[transition-state theory on ωB97M-V//r2SCAN+rVV10] OH-terminated α-cristobalite SiO2(101) (single silanols, 4.9 OH/nm²), reaction O-H* + HfCl4 → O-HfCl3* + HCl at a full inhibitor layer of (dimethylamino)trimethylsilane (bound by SiMe3(NMe2) + H* → SiC3H9* + C2H7N; 2.5 per nm²), less one molecule per cell,, 1.63 nm² cell, gas at 10 Pa (remark: not checked against measurements; from a constrained structure, not a true saddle; with estimated vibrations): Arrhenius activation energy of the reaction from the adsorbed state at 250 °C = 0.60 eV, log10[k(250 °C)/s⁻¹] for the adsorbed precursor state reacting = 7.3, log10 of the reaction probability at 250 °C = 0.0
[r2SCAN+rVV10] clean TiN (100) facet, reaction RuCpEt(CO)2 → Ru(C5H5)Et(CO)* + CO* (RuCpEt(CO)2 = dicarbonyl(cyclopentadienyl)(ethyl)ruthenium) at a full inhibitor layer of butanethiol (bound by BuSH → C4H9S* + ½ H2; 5.6 per nm²), 1.78 nm² cell (remark: not checked against measurements; a structure isn't fully relaxed; from a constrained structure, not a true saddle; other bonds change too; the reference layer relaxed to a lower form): transition-state energy relative to the separated reactants = 5.09 eV, shift of the transition-state energy by the inhibitor, inhibited less uninhibited surface, each at its best site = 5.71 eV
[r2SCAN+rVV10] bare W(110), reaction Hf(OtBu)4 → Hf(OtBu)3* + OtBu* (Hf(OtBu)4 = tetrakis(tert-butoxo)hafnium) at a full inhibitor layer of butanethiol (bound by BuSH → C4H9S* + ½ H2; 6.1 per nm²), less one molecule per cell,, 1.48 nm² cell (remark: not checked against measurements; a surface atom is drawn up, over an unknown barrier; from a constrained structure, not a true saddle; the reference layer relaxed to a lower form): transition-state energy relative to the separated reactants = 5.60 eV, energy barrier with respect to the adsorbed state = 6.54 eV, shift of the transition-state energy by the inhibitor, inhibited less uninhibited surface, each at its best site = 8.51 eV
[RPBE//r2SCAN+rVV10] Ru(0001) with O adatoms occupying 25% of the hcp hollow sites in a (2×2) array, reaction HfCp(NMe2)3 → Hf(NMe2)3* + C5H5* (HfCp(NMe2)3 = (cyclopentadienyl)tris(dimethylamido)hafnium), 1.01 nm² cell (remark: r2SCAN+rVV10 missed its lab check on barriers; crowded by its periodic images; from a constrained structure, not a true saddle; the adsorbed molecule has a nearly broken bond): energy barrier with respect to the adsorbed state = 0.67 eV
[transition-state theory on ωB97M-V//r2SCAN+rVV10] amorphous HfO2 with 6.7 OH/nm², tetrakis(dimethylamido)hafnium adsorbed on a full inhibitor layer of HCOOH (bound by HCOOH + OH* → CHO2* + H2O; 6.7 per nm²), less one molecule per cell,, 1.19 nm² cell, gas at 10 Pa (remark: not checked against measurements; one patch of a glass that a learned potential made; with estimated vibrations): base-10 logarithm of the equilibrium fractional coverage of the intact adsorbate at 250 °C, without reactions = -7.6
[optB88-vdW//r2SCAN+rVV10] bare (111) face of copper, reaction AlCl3 → AlCl2* + Cl* at a full inhibitor layer of aniline (bound by aniline → C6H6N* + ½ H2; 5.4 per nm²), less one molecule per cell,, 1.48 nm² cell (remark: not checked against measurements): energy of the adsorbed products relative to the separated reactants = -0.28 eV